Simulation summary

(100) silicon with a 2×1 dimer reconstruction and every dimer atom singly H-terminated, etch step (*Si)2(*SiH)SiBr + H2O(g) → (*Si)2SiBr(OH) + *SiH2 (H2O breaking the Si-Si dimer bond), simulation cell of 1.18 nm² | transition-state theory on HSE06-D3(BJ)//r²SCAN+rVV10 with a ωB97M-V cluster correction (remark: r2SCAN+rVV10 missed its lab check on barriers) | log10(r/s⁻¹) for barrier crossing per vacant site from the gas at 1 Torr and 25 °C: -18.7 | log10(r/s⁻¹) for barrier crossing per vacant site from the gas at 1 Torr and 250 °C: -9.8 | log10(r/s⁻¹) for barrier crossing per vacant site from the gas at 1 Torr and 600 °C: -4.8 | log₁₀ of the surface reaction rate constant k (s⁻¹) from the adsorbed state at 25 °C: -12.7 | log₁₀ of the surface reaction rate constant k (s⁻¹) from the adsorbed state at 250 °C: -2.4